Calculated properties

Within PBE0-D3(BJ)//ωB97X-D3(BJ), the gas-phase reaction Ru(C2H5)Cp(CO)2 + SiCl(OSiH3)3 → RuCpCl(CO)2 + Si(OSiH3)3(CH2CH3) (second reactant: a molecular model of a chloride; surface modeled: silica) (remark: not checked against measurements) is found to have a H(TS) − ΣH(isolated starting reactants) at 298 K for step 2 of 2 on the singlet path of 124.2 kJ/mol.
Within RPBE on r²SCAN geometries, Al_Ta in a-Ni₅₀Ta₅₀ (mean over sites) (remark: the same calculation in r2SCAN missed its lab check; a learned potential made the glass; only 2 sites gave a value; sites were chosen for an easy hop of the host's atom) is found to have a vacancy-hop activation energy relative to Ta self-diffusion (migration barrier difference minus binding energy) of 0.06 eV.
The etch step (*Si)2SiF2 + HF(g) + HF(g) → (*Si)SiF3 + *SiH + HF(g) (HF breaking the Si-Si back bond, with a second HF as the proton's relay; once the site has reacted with 1 HF) on Si(111) with one H on each top Si atom (1.15 nm² cell) was studied in r²SCAN+rVV10, where its zero-point energy correction to the activation barrier, relative to the adsorbed state equals -0.15 eV, its zero-point vibrational energy correction to the TS energy, with separated reactants as the zero of energy equals 0.00 eV, its zero-point vibrational energy correction to the coadsorption energy of both reactants before reaction equals 0.15 eV and its zero-point energy correction to the reaction energy, from separated reactants to separated products equals 0.04 eV.
Sc in place of Ga paired with a vacancy of N at the 180° domain wall on (10-10) in wurtzite GaN (the zigzag inversion boundary IDB*, charge +1, defect at (0.333, 0.667, 0) and (0.333, 0.667, -0.5) of the non-polar parent's cell, one defect per 99 Å² of wall) was studied in LDA on r²SCAN+rVV10 geometries (remark: not checked against measurements; uncorrected for its images' field, which can attract the wall), where its defect binding energy at the domain wall, where positive values favour binding equals 0.416 eV and its abs(ΔE) between the two domains equals 0.061 eV.
dissociative electron attachment to gas-phase NbO(OH)₂ yielding Nb(OH)₂⁻ + O was studied in ωB97M-V//ωB97X-D3(BJ) (remark: not checked against measurements), where its thermodynamic threshold energy at 0 K equals 6.69 eV.
the reaction AlH(CH3)2Cl* + Rh(CO)2* → Al(CH3)2Cl* + RhH(CO)2* on RhAl(110) was studied in non-spin-polarized r²SCAN+rVV10//rev-vdW-DF2 in VASP (remark: the same calculation in rev-vdW-DF2 missed its lab check; these minima needn't be the lowest), where its Ea,fwd (from the adjacent pre-TS minimum) equals 0.597 eV and its reverse activation energy relative to the adjacent product-side local minimum equals 0.587 eV.
Within RPBE//rev-vdW-DF2, the decomposition of surface-bound CH₃CH to surface-bound CH₂CH and hydrogen adatom on Mo(321) (remark: not checked against measurements) is found to have a ΔrE for separately adsorbed species of -0.59 eV.
Within RPBE on r²SCAN+rVV10 geometries, one Cr atom on free-standing pristine monolayer 1T-HfSe2 (remark: the same calculation in r2SCAN+rVV10 missed its lab check) is found to have a binding strength at the deepest site, measured from the isolated atom (positive if bound) of 1.89 eV.
P42/nmc-phase Hf₀.₅Zr₀.₅O₂ with 6.25% Si cation substitution and uncompensated vacancies on 3.12% of the O sites (stress-free, one quasi-random Hf15Zr15Si2O62 cell) was studied in DFT (PBEsol) (remark: not checked against measurements; the tetragonal cell is distorted, and is tetragonal only on average), where its average high-frequency dielectric constant ε∞ equals 5.65.
Within optB88-vdW//rev-vdW-DF2, Al(CH₃)₂Cl₂* + Ti(CH₃)Cl₂* -> Ti(CH₃)₂Cl₂* + Al(CH₃)Cl₂* on γ-TiAl(110) with Al termination (remark: the same calculation in rev-vdW-DF2 missed its lab check; only an estimate, as no saddle converged) is found to have an activation energy relative to the separately adsorbed reactants of 0.79 eV.
Within r²SCAN+rVV10, monoclinic P21/c ZrO₂ with 3.12% cation-site Ca doping and 1.56% of O sites vacant for charge compensation (clamped to the polar phase's (001) plane at 0% biaxial strain, in its own lowest orientation, one quasi-random Zr31CaO63 cell) (remark: not checked against measurements) is found to have a direction-averaged clamped-strain static permittivity of 19.5, a static ε^S33 in the film frame, long axis along the normal and twofold axis in the plane of 16.4, an average high-frequency dielectric constant ε∞ of 4.84, a smallest principal value of εr^S (static) of 16.1, an intermediate principal static dielectric constant at constant strain of 21.0 and a largest principal low-frequency dielectric constant, clamped (fixed strain) of 21.6.
tetragonal (P42/nmc) ZrO2 with Ti on 6.25% of the cation sites (clamped to the polar phase's (111) plane at +1% biaxial strain, in its own lowest orientation, one quasi-random Zr30Ti2O64 cell) was studied in r²SCAN+rVV10 (remark: not checked against measurements), where its shortest pseudocubic lattice parameter equals 5.069 Å, its bpc (apc ≤ bpc ≤ cpc) equals 5.083 Å and its longest pseudocubic axis equals 5.233 Å.
Within PBEsol ΔSCF on r²SCAN+rVV10 geometries, a C atom (in a molecule with no bond to the surface; bonded to 2 H, C and P) of intact adsorbed BuPO3H2 on amorphous SiO2 with 4.1 OH per nm² (coverage 0.69 per nm²) (remark: its lab check passed, but had no case like this; one small patch, and a learned potential made the glass; the surface is metastable, as it has a lower form) is found to have an EB(C 1s) (adsorbate-free surface E_vac = 0, calibrated to one experimental line) of 290.45 eV.
the polar Pca2₁ phase of Hf₀.₅Zr₀.₅O₂ with 12.5 cat.% Sc and compensating vacancies on 3.12% of O sites (stress-free, one quasi-random Hf14Zr14Sc4O62 cell) was studied in HSE06 hybrid DFT (remark: not checked against measurements), where its cell parameter a equals 5.227 Å, its cell parameter b equals 5.048 Å and its lattice constant c equals 5.089 Å.
the reaction Ni(CH2CHCH2)Cp(g) + 2/3 Si3H8(g) → NiSi2(s) + CpH(g) + CH3CHCH2(g) + 5/3 H2(g) was studied in r²SCAN+rVV10//rev-vdW-DF2 (remark: this method missed its lab check, putting depositions too far uphill), where its E_elec(products) − E_elec(reactants) equals -2.53 eV, its reaction free energy at 200 °C with each gas at 1 bar equals -3.54 eV, its reaction free energy at 300 °C with each gas at 1 bar equals -3.76 eV and its reaction free energy at 400 °C with each gas at 1 bar equals -3.98 eV.
Within r²SCAN+rVV10, the reaction Si-H + HF → Si-F + H2 of one molecule with one Si-H bond in hydrogenated a-SiC containing 42 atom % H (Si₄₀C₄₄H₆₀ supercell) (lowest found in a search over such bonds) (remark: this method missed its lab check on reaction energies; the glass is a bond-switching model) is found to have a reaction energy ΔE (from the isolated molecule and bare glass, byproduct released as gas, negative if favorable) of -1.56 eV.
Within RPBE-D3//r²SCAN+rVV10, atomic N adsorbed on fluorinated monoclinic HfO2(-111), with 18.3 F per nm² (coverage 0.76 per nm²) (remark: not checked against measurements; the surface is metastable, as it has a lower form; a bond of the surface opens) is found to have an Ead (negative values indicate attraction to the surface) of -1.19 eV and an energy of adsorption from half an isolated N₂ molecule of 3.87 eV.
amorphous InGaZnO₄ with OH (rearranged, 3.4 HF adsorbed per nm²) (1.16 nm² cell) was studied in r²SCAN+rVV10 (remark: a rebuilt layer, which a real surface needn't reach; one patch of a glass that a learned potential made), where its ⟨q_Bader⟩ before modification, surface Zn sites taking up 1 added F equals 1.34 e, its mean net atomic charge (Bader) after modification, surface Zn with 1 added F neighbors equals 1.36 e, its mean d(Zn–O) of intact back bonds, pre-modification, surface Zn receiving 1 added F equals 2.006 Å and its average length of the unbroken Zn–O back bonds after surface modification, for surface Zn atoms with 1 added F attached equals 2.002 Å.
the reaction Sc(C2H5)Cp2* → ScCp2* + C2H5* on Al/Sc-terminated Al3Sc(111) was studied in RPBE//rev-vdW-DF2 (remark: this method puts whole depositions too far uphill), where its ΔrE for separately adsorbed species equals -0.44 eV.
The initial uptake of MoCl5 after the inhibitor pivalic acid (100 Pa; a layer with a one-molecule gap in each cell wherever it stays) on adsorbate-free TiN(100) paired with non-crystalline SiO₂ bearing 4.1 OH per square nanometre (precursor at 10 Pa) was studied in transition-state theory on optB88-vdW//r²SCAN+rVV10 (no better than guessing on published processes) (remark: r2SCAN+rVV10 missed its lab check on sticking probabilities; first steps on ideal surfaces, not a film's selectivity; one patch of a glass that a learned potential made; the limits are for a further step that takes 1 s or no time; the slab has a lower form; this approach missed its lab check on selectivity; uptake on TiN(100) is rough), where its lower limit of the base-10 logarithm of the rate of uptake on TiN(100) relative to that on SiO₂ at 250 °C equals 1.9 and its upper limit of log10 of the uptake rate on TiN(100) over that on SiO₂ at 250 °C equals 3.2.
Within ωB97M-V//r²SCAN+rVV10, the reaction GaCl3(g) → GaCl2* + Cl* (dissociative adsorption; GaCl2 goes to the Ga atom and Cl to the As atom) at a threefold atom at the trench's edge and the dimer atom that it bears (bare Ga and bare As) on clean GaAs(001) β2(2×4) (2.55 nm² cell) (remark: r2SCAN+rVV10 missed its lab check on barriers; one fragment hasn't reached its own site; other bonds change too) is found to have a reverse barrier height Eb,rev of 0.09 eV.
Within HSE06 hybrid DFT, a Si vacancy (V_Si) near the interface of SiO₂ with the polar basal faces of 4H-SiC (5.8 Å into the 4H-SiC from interface 1, the Si face, (0001), of 4H-SiC against SiO2, at a site bonded to 4 C) (remark: one site in one model; one charge is only metastable; this method missed its lab check; includes rebonding) is found to have a vertical -3-to--2 level measured from the valence band maximum of 4H-SiC of 2.52 eV, a Franck-Condon shift in the final state of the -3 → -2 charge transition of 0.62 eV and a mass-weighted atomic displacement on charge capture or emission, ΔQ (-2/-3) of 5.7 amu^½ Å.
Nitrogen in an interstitial position in A-La₂O₃ was studied in r²SCAN with HSE06 band edges (remark: a lower state may be missing; r2SCAN misplaces the host's 4f levels; the host's gap may be too narrow), where its (+2/+3) CTL above the VBM equals 1.13 eV, its (+2/+3) CTL below the CBM equals 4.15 eV, its (+1/+2) CTL above the VBM equals 1.61 eV, its (+1/+2) CTL below the CBM equals 3.68 eV, its (0/+1) CTL above the VBM equals 2.18 eV and its donor ionization energy (0/+1) equals 3.10 eV.
A neutral Sb atom on Ge's site in H/Ge(111) (1.25 nm² cell) was studied in r²SCAN+rVV10, where its ⟨d(Sb–host)⟩ for the bonds of Sb in the top atomic layer equals 2.62 Å, its mean Sb–host bond length d_avg at a site in the second atomic layer equals 2.62 Å, its mean Sb–host bond distance with Sb in the 3rd atomic layer equals 2.63 Å, its mean length of the Sb atom's bonds to the host (in the fourth atomic layer) equals 2.63 Å, its mean length of the Sb atom's bonds to the host (in the eighth atomic layer) equals 2.62 Å and its mean length of the Sb atom's bonds to the host (in the top atomic layer, without that site's H) equals 2.64 Å.
The reaction N-H* + SiH3Cl → N-SiH3* + HCl on amorphous Si₃N₄ with 4.3 NH₂ and 4.3 NH per 100 Å² of surface (1.16 nm² cell) was studied in ωB97M-V//r²SCAN+rVV10 (remark: not checked against measurements; its edge-sharing tetrahedra may be unusually reactive; one patch of a glass that a learned potential made; the adsorbed by-product has given its proton to another atom; the slab has a lower form), where its energy change of reaction from isolated reactants to adsorbed products equals -0.82 eV and its E_des of the gaseous product equals 0.95 eV.
A C atom (in C14H17Ru; bonded to 2 H and C, and to 2 Ru of the surface) of the adsorbed product of the step Ru(EtCp)2 → C14H17Ru* + H* (Ru(EtCp)2 dissociates at a C-H bond of an ethyl's CH3) on Ru(0001)-p(2×2)-O (θ = 1/4, hcp sites) (coverage 0.99 per nm²) was studied in PBEsol ΔSCF on r²SCAN+rVV10 geometries (remark: not checked against measurements; the product may have lower forms), where its C 1s binding energy shift relative to C bonded to H, 2 C and Ru in gas-phase Ru(EtCp)2 (1.43, 1.43 and 2.18 Å from its heavy neighbors), with the adsorbate-free surface's work function added equals -0.92 eV.
Within rev-vdW-DF2, the band of the rock of CH3 bonded to Si (mixed with the antisymmetric Si-C stretch of CH3 bonded to Si; the 3rd highest in wavenumber of 3 such; 3 modes per cell) at the reacting site after the step Si-H* + SiMe3(NMe2) → Si-SiMe3* + HNMe2 on Si₀.₅Ge₀.₅(100)-(2×1):H (one H bonded to each dimer atom) (1.2 nm² cell) (remark: not checked against measurements; one random arrangement of the alloy; the product may have lower forms) is found to have a surface-normal component of the infrared intensity per cell of 0.5 km/mol.
the gas-phase reaction MoH2Cp2 + cyclo[OSiH2OSiH2OSiH2] → MoH(OSiH2OSiH2OSiH3)Cp2 (second reactant: a molecular model of a siloxane ring of three Si; surface modeled: silica) was studied in ωB97X-D3(BJ), where its Mo–H distance in the product (broken bond) equals 3.89 Å, its Mayer bond order between the formerly bonded Mo and H atoms in the product equals 0.00, its r(Mo–O) for the bond formed in the product equals 2.08 Å, its MBO of the newly formed Mo–O bond in the product equals 0.57, its r(Si–H) for the bond formed in the product equals 1.48 Å and its MBO of the newly formed Si–H bond in the product equals 0.93.
V_O defect in amorphous In-Ga oxide, In/Ga = 2/1 (180-atom sample no. 8) was studied in HSE06 + transition-state theory with r²SCAN prefactors (remark: a learned potential made the glass; not checked against measurements; the highest saddle's energy is only estimated), where its Arrhenius activation energy of the defect diffusivity (q = +2, 100–400 °C) equals 1.18 eV and its log₁₀(D₀ / cm² s⁻¹) for charge state +2, 100–400 °C equals -1.5.
Within DD-RSH-CAM, Li on C's site in 3C-SiC (space group F-43m) (remark: a further charge may be stable) is found to have a most positive thermodynamically stable charge state of 3 e.
HF-induced Si–H bond rupture in SiH₃-H in aqueous media (3 further explicit waters, etchant at 1 mol/L, associative path) was studied in DLPNO-CCSD(T)/CBS//B3LYP-D4 plus ωB97M-V/SMD solvation (remark: this method missed its lab check; the change with temperature is unreliable), where its log10 of the Eyring rate constant per bond (s⁻¹) at 80 °C and 1 M etchant equals -2.6.
Within r2SCAN meta-GGA, the (021) twin interface in TiSi₂ (C54 structure) (with a the shortest axis and c the longest) (remark: not checked against measurements) is found to have a separation work of 2.71 J/m^2.